| Compound | Space group | Case | Theory | Remark | Result |
|---|---|---|---|---|---|
| HfZrV2Se8 | P2/m | at 4 GPa | rev-vdW-DF2 | - | first-shell Hf bond distance (max.) 2.628 Å; relative volume variation -8.220 % |
| Gd$_{3}$FeIn | Pm$\bar{3}$m, cubic | - | PET-OMat-S (machine-learned potential) | - | frequency of the lowest Γ-point optical mode (negative values denote imaginary frequencies) 44.59 1/cm |
| LuZr4In | Cmmm | - | DFT (PBEsol) | - | calculated E$_{gap}$ 0.00 eV |
| Ni$_{3}$ZnAl$_{2}$ | P4/mmm, tetragonal | - | DFT (r2SCAN) | - | lattice parameter a 2.851 Å; lattice constant c 8.625 Å; volumetric mass density 7.000 g/cm³; average distance from each atom to its closest neighbor 2.462 Å |
| RbEuSe$_{2}$ | R$\bar{3}$m, rhombohedral | - | SevenNet-0 (machine-learned potential) | without LO-TO splitting | highest Γ-point phonon frequency 130 1/cm |
| Cu$_{2}$ZnO$_{4}$ | Fd$\bar{3}$m, cubic | - | SevenNet-l3i5 (machine-learned potential) | - | formation energy per atom -0.67 eV per atom |
| ZnIn$_{2}$Se$_{4}$ (zinc indium selenide) | P$\bar{4}$2m, tetragonal | - | DFT (r2SCAN) | - | electron effective mass 0.14 m_0 |
| Li9Mg2GeO3 | P-3m1 | - | DFT (PBEsol) | - | frequency of the lowest Γ-point optical mode (negative values denote imaginary frequencies) 41.11 1/cm |
| ordered Ga$_{2.5}$Al$_{0.5}$N$_{2}$As | Cm, monoclinic | - | PET-OMat-S (machine-learned potential) | - | G$_{VRH}$ 58.91 GPa; Young's modulus E in the Hill approximation 149.9 GPa; polycrystalline Poisson's ratio ν (Hill average) 0.273; longitudinal wave speed c$_{L}$ in a polycrystal 5.876 km/s; polycrystalline transverse sound velocity 3.285 km/s; Debye temperature from elastic constants 444.1 K |
| MnRu$_{2}$As | P4/mmm, tetragonal | 120° spiral spin structure | HISS | - | calculated E$_{gap}$ 0.00 eV |
| YAlGaN$_{3}$ | Imm2, orthorhombic | fixed YScGaN$_{3}$ cell | DFT (PBEsol) | - | harmonic average of the effective mass of holes over crystal directions 0.434 m_0 |
| BiCrO$_{3}$ (bismuth chromite) | R3c, rhombohedral | - | DFT (PBEsol) | not the ground state | formation energy per atom -1.64 eV per atom |